Calculated properties

| Crystal | Space group | System | Theory | Remark | Result |
|---|---|---|---|---|---|
| CaGeN2 | I-42d | (102) surface | DFT (r2SCAN) | - | surface energy 1.61 J/m2 |
| AuAlTe2 | I-42d | - | hybrid DFT (HSE06) | - | calculated band gap 1.13 eV |
| scheelite-type NaSmW2O8 | I-4, tetragonal | - | r2SCAN+rVV10 | 4f levels left out | calculated band gap 4.42 eV |
| Ga2TeSe | R3m | - | r2SCAN+rVV10 | - | density 5.26 g/cm³; energy above competing phases 32 meV/atom; cohesive energy 3.33 eV/atom |